DFT results

Crystal, Symmetry, Case, Method, Formation energy [eV]
Hf1 O8 Si1 Sn2, "Immm, #71", "point defect Li_i^0, 24-atom cell, μ_i = μ_i(pure element)", PBEsol, 2.62